Simulation summary

Crystal  Symmetry  Case  Method  Result  experimental value
Mo3O8  P21  -  r2SCAN+U  average volume per atom 16.7 Å³ per atom  -
wurtzite BAs  P63mc  -  r²SCAN  bulk elastic modulus 141 GPa  BAs (cubic, F-43m): bulk modulus 142 GPa (single crystal)
tetragonal hafnium nickel ruthenium antimonide (Hf2NiRuSb2)  #122  -  r²SCAN  calculated density 10.70 g/cm³; E_hull (compound itself excluded from the hull) -86 meV atom⁻¹; cohesive energy 5.56 eV per atom  -
trigonal Ge5Na3O14Sb  #150  (10-11) surface  r²SCAN  surface formation energy 1.04 J/m²  -